DFT results

formula  symmetry  case  theory  remark  result
bare Cu(111) slab  -  full inhibitor layer of octylphosphonic acid (bound by OctPO3H2 → PC8H18O3* + ½ H2), supercell area 1.48 nm², surface density 5.4 molecules per nm²  RPBE//r2SCAN+rVV10  r2SCAN+rVV10 missed its lab check on layers' densities and losses  mean ΔE_r per molecule 0.99 eV; energy change on re-adsorption of the most loosely bound inhibitor molecule 3.51 eV
cubic BAs  F-43m  interstitial H, in the lowest form on its migration path  DFT-r2SCAN  not checked against measurements  relaxation volume ΔV_rel of the -1 charge state, Fermi energy at the valence band edge 6.6 Å^3; relaxation volume in charge state -1 with the Fermi level at the conduction band minimum 7.7 Å^3